Simulation summary

the gas-phase reaction RuO4 + Si(NH2)(OSiH3)3 → RuO3(NHSi(OSiH3)3)(OH) (second reactant: a molecular model of an amino group on oxide; surface modeled: silicon oxynitride) was studied in ωB97X-D3(BJ) (remark: a species has a lower, rearranged form), where its internuclear distance R(H-N) of the ruptured bond in the reaction product equals 3.97 angstrom, its MBO of the broken H–N bond in the product equals 0.00, its r(Ru–N) for the bond formed in the product equals 1.91 angstrom, its MBO(Ru–N) for the new bond in the product equals 0.98, its r(H–O) for the bond formed in the product equals 0.97 angstrom and its MBO(H–O) for the new bond in the product equals 0.94.
Within ωB97X-D3(BJ), the gas-phase reaction CH3CH2OH + Si(NH2)4 → NH3 + Si(NH2)3(OCH2CH3) (second reactant: a molecular model of an amino group; surface modeled: silicon nitride) is found to have a H-N distance (new bond, first product) of 1.01 angstrom, a Mayer bond index for the H-N bond formed in the first product of 1.00, a r(Si–O) for the bond formed in the second product of 1.65 angstrom, a BO_Mayer(Si–O) of the new bond in product 2 of 1.14 and a Hirshfeld charge on Si in the second product of 0.48 e.
the reactant complex of the gas-phase reaction Si(CH3)3(N(CH3)2) + Si(NH2)(OSiH3)3 → Si(CH3)3(NHSi(OSiH3)3) + HN(CH3)2 (singlet; second reactant: a molecular model of an amino group on oxide; surface modeled: silicon oxynitride) was studied in ωB97X-D3(BJ), where its distance between the H and N atoms that become bonded in the reaction equals 2.07 angstrom and its Mayer bond index of the H-N bond that the reaction creates equals 0.04.
the product complex of the gas-phase reaction Zr(N(CH3)2)4 + HOSiH2OSiH2OH → Zr(OSiH2OSiH2OH)(N(CH3)2)3 + HN(CH3)2 (singlet; second reactant: a molecular model of a pair of neighbouring silanols; surface modeled: silica) was studied in ωB97X-D3(BJ), where its distance between the H and N atoms that become bonded in the reaction equals 1.02 angstrom and its Mayer bond index of the H-N bond that the reaction creates equals 0.94.